a Si dangling bond (backed by three O) near the interface of SiO2 on Si(001) (model 2), 2.6 Å into the amorphous SiO2 from interface 1, total charge 0, reaction: among the atoms of Si• + HCl, a step that breaks H-Cl and Si-H and forms Si-H and Si-Cl by LC-ωPBE + transition-state theory with a kT/h prefactor (remark: one path at one site in one model; a more direct path may be much lower; the dangling bond's spin starts on another atom; not checked against measurements) => log10 of the ZPE-corrected forward rate constant in s⁻¹ at 125 °C -1.0, log10 of the ZPE-corrected forward rate constant in s⁻¹ at 400 °C 4.9, base-10 logarithm of the reverse rate constant (s⁻¹) including zero-point energy at 125 °C -0.8, base-10 logarithm of the reverse rate constant (s⁻¹) including zero-point energy at 400 °C 5.0
silicon dangling bond with three oxygen back bonds near the interface between SiO2 and the polar surfaces of 4H-SiC, 4.6 Å into the amorphous SiO2 from interface 1, the Si face, (0001), of 4H-SiC against SiO2, total charge 0, reaction: Si• + HCl → Si-Cl + H by HISS + transition-state theory with a kT/h prefactor (remark: one path at one site in one model; a higher saddle may be missing; not checked against measurements) => log10 of the ZPE-corrected forward rate constant in s⁻¹ at 125 °C 8.6, log10 of the ZPE-corrected forward rate constant in s⁻¹ at 400 °C 10.6, base-10 logarithm of the reverse rate constant (s⁻¹) including zero-point energy at 125 °C 3.2, base-10 logarithm of the reverse rate constant (s⁻¹) including zero-point energy at 400 °C 7.4